[DFT-r2SCAN] Mg2CdZnS4 (I-42m): energy separation ΔE to the next valence band = 0.00 eV
[r2SCAN+rVV10] Sr3CaS4 (Cmmm): ∂Eg/∂p = -38.0 meV/GPa, calculated V(dE_g/dV) = 2.14 eV, calculated direct band gap deformation potential ∂Eg,dir/∂ln V = 2.14 eV, incompressibility K = 56.2 GPa